orthorhombic As2 N2 O1 S1 Th4 [C222] was studied in LAK, where its CBM effective mass equals 0.65 mₑ. Within r²SCAN, cubic N1 V4 [Pm-3m] is found to have a N(E) within ~0.2 eV of E<sub>F</sub> of 1.161 states/eV per atom, a C<sub>11</sub> of 242.3 GPa, a C<sub>12</sub> of 241.4 GPa and a C<sub>44</sub> of -44.45 GPa. Within r²SCAN, CsCl-type CoSi [Pm-3m] (+1% uniaxial strain along [111], other dimensions held) is found to have a net magnetic moment μ of 0.46 Bohr magnetons per atom. Within r²SCAN, orthorhombic Cd3 Ti1 [Pmmn] is found to have a volume per atom of 20.0 A^3/atom. Within HSE, hexagonal Pd2 Sb1 Zr1 [P6<sub>3</sub>/mmc] is found to have a computed band gap of 0.00 eV. Within GGA-PBEsol, orthorhombic Cu2 Ge1 Se1 Te3 Zn1 [Amm2] (Cm order with 42% unlike pairs) is found to have a computed band gap of 0.00 eV. trigonal Pb1 Se2 Te4 Zn5 [P3m1] was studied in HSE, where its computed band gap equals 0.79 eV. CaRhFeAsP [Imm2] (+0.75% shear strain between [010] and [001]) was studied in r²SCAN, where its ⟨d<sub>NN</sub>⟩ equals 2.452 Å, its shortest As nearest-neighbour distance equals 2.388 Å and its longest As–X distance (X = first-shell neighbor) equals 2.996 Å. rhombohedral Ca4 O6 Pd1 [R-3c] was studied in HSE06@PBE, where its computed band gap equals 3.64 eV. Within HSE12s, monoclinic Al5 Co2 Ti1 [P2/m] is found to have a volume per atom of 13.7 A^3/atom. cubic Ba1 Na1 Nb1 O6 Zr1 [F-43m] was studied in MACE-MPA-0 (machine-learned potential) (remark: without LO-TO splitting), where its top zone-centre optical mode equals 816 cm^-1. orthorhombic Mo1 Nb1 W3 [Fmm2] was studied in OFR2, where its N(E) within ~0.2 eV of E<sub>F</sub> equals 0.443 states/eV per atom. monoclinic Mo1 S6 Sr1 W1 [C2/m] was studied in WC (remark: doubtful: it includes the strain energy of another functional's geometry), where its relative energy vs. C2 ordering equals 1.999 meV atom⁻¹. Within GGA-PBEsol, orthorhombic Cu5 V1 [Cmmm] is found to have a net magnetic moment μ of 0.35 Bohr magnetons per atom. Within DFT-LDA, a nanosheet of S2 Se2 Sn1 Ti1 is found to have a N(E) within ~0.2 eV of E<sub>F</sub> of 0.162 states/eV per atom. Within HSE, rhombohedral Mo3 Nb1 Ta2 [R-3m] (on the lattice of Hf2NbMo3) is found to have a C<sub>33</sub> of 296.1 GPa, a C<sub>44</sub> of 63.13 GPa, a VRH Poisson's ratio of 0.329, a longitudinal sound speed in the polycrystalline material of 5.025 km s⁻¹, a polycrystalline transverse sound velocity of 2.536 km s⁻¹ and a θ<sub>D</sub> from the mean sound velocity of 321.6 K.